Computed values

When the fluorite CoSi2(111)/CoSi2(111) interface (Si termination on both sides) with 8.2 × 10¹⁴ S atoms/cm² (listed from the bottom up, close-packed rows parallel, the two leads aligned) is calculated with r2SCAN + Landauer transport (remark: this method missed its lab check on sharp joins of pure metals; an idealized interface), the specific resistance is 5.36 fΩ m², the mean electron reflectance is 81.6 % and the area-normalized Landauer conductance is 0.1524 ×10¹⁵ S/m². We ran LAK + Landauer transport on the (21-31) twin boundary of TaN with the WC structure (remark: the same calculation in r2SCAN missed its lab check on pure metals' clean boundaries; sensitive to the cell, as the crystal has few channels) and found that its specific resistance is 60.5 fΩ m², its mean electron reflectance is 62.9 % and its area-normalized Landauer conductance is 0.01040 ×10¹⁵ S/m². We ran PBEsol + Landauer transport on the Σ97 (940)[001] symmetric tilt grain boundary in fcc Cu (remark: the same calculation in r2SCAN missed its lab check) and found that its specific resistance is 0.147 fΩ m², its mean electron reflectance is 14.6 % and its area-normalized Landauer conductance is 0.9890 ×10¹⁵ S/m². We ran LAK + Landauer transport on the (32-52) twin boundary in hcp Hf (remark: the same calculation in r2SCAN missed its lab check; a lower structure may exist; may depend on the cell's size) and found that its specific resistance is 2.66 fΩ m², its mean electron reflectance is 57.5 % and its area-normalized Landauer conductance is 0.2163 ×10¹⁵ S/m². When the (-9 3 4)/(7 -1 -16) asymmetric GB (θ = 59°) of WSi2 (C11b) is calculated with r2SCAN + Landauer transport (remark: this method missed its lab check on pure metals' clean boundaries; a lower structure may exist; sensitive to the cell, as the crystal has few channels), the specific resistance is 23.2 fΩ m², the ⟨R⟩ for electrons impinging from the (-9 3 4) grain is 75.4 %, the ⟨R⟩ for electrons impinging from the (7 -1 -16) grain is 78.8 % and the area-normalized Landauer conductance is 0.03321 ×10¹⁵ S/m². When the Mo-terminated A15 Mo3Al(001) / 8.2 F atoms per nm² / AlMo2-terminated A15 Mo3Al(001) junction (listed from the bottom up, close-packed rows parallel) is calculated with LAK + Landauer transport (remark: the same calculation in r2SCAN missed its lab check on sharp joins of pure metals; an idealized interface; a lower structure may exist), the specific resistance is 3.16 fΩ m², the mean electron reflectance is 64.7 % and the area-normalized Landauer conductance is 0.2047 ×10¹⁵ S/m². When the Σ13 (320)[001] symmetric tilt grain boundary in fcc Ir is calculated with r2SCAN + Landauer transport (remark: this method missed its lab check), the specific resistance is 0.336 fΩ m², the mean electron reflectance is 40.7 % and the area-normalized Landauer conductance is 1.210 ×10¹⁵ S/m². We ran r2SCAN + Landauer transport on the Σ13 (320)[001] symmetric tilt grain boundary in bcc W (remark: this method missed its lab check) and found that its specific resistance is 1.20 fΩ m², its mean electron reflectance is 50.0 % and its area-normalized Landauer conductance is 0.4162 ×10¹⁵ S/m².